Calculations on H atom loss from gaseous IrHF to form IrF with ωB97M-V//ωB97X-D3(BJ) (remark: not checked against measurements; includes a large, rough spin-orbit shift; a ground state's spin is unsure) yield a ΔE_diss(0 K) of 2.85 eV.

With r2SCAN-D4//ωB97X-D3(BJ), we obtain for the gas-phase dissociation CoMe(CO)2 → Co(CO)2 + CH3 (remark: not checked against measurements; the double hybrid and the other functionals disagree) a ΔE_diss(0 K) of 1.78 eV.